Calculated properties

Within LDA, tetragonal Ba2IrRhSb2F2 (space group P-4m2, no. 115) (remark: doubtful: it includes the strain energy of another functional's geometry) is found to have a mixing energy relative to BaRhSbF and BaIrSbF in the P4/nmm structure of -1.663 meV per atom.